Simulation summary

According to HSE06, monoclinic Sn4Si3Ge (space group Cm) has an excess enthalpy over a mechanical mixture of P-6m2 SnGe and P-6m2 SnSi of 2.796 meV/atom.